First-principles data

r2SCAN meta-GGA predicts that ordered Na₀.₅Li₀.₅F in Fd3̄m has a magnitude of negative relative to positive mode contributions to the thermal expansion coefficient at 300 K (r2SCAN) of 0.0 %.